DFT results

DFT (r2SCAN) predicts that chromium at the Σ7 (21-30)[0001] symmetric tilt grain boundary in hcp ruthenium (area per solute atom of 0.61 nm²) (remark: not checked against measurements; the host has moments that may be an artifact) has a FS segregation energy with the solute staying at the site exposed by cleavage, substitutional site in bulk Ru as zero (negative = bound) of -0.58 eV.

DFT (r2SCAN) predicts that Co at the coincidence boundary between Ru (0001) and TiN (001) (interfacial solute density of one atom per 1.01 nm², 16:11 surface cells in coincidence at 4.3°, TiN side strained by 3.1% and -0.2%) (remark: not checked against measurements; an idealized interface, with no sites tried inside the TiN) has an E_seg^FS, solute from a bulk substitutional site in Ru to the TiN fracture surface (negative = binding) of 1.88 eV.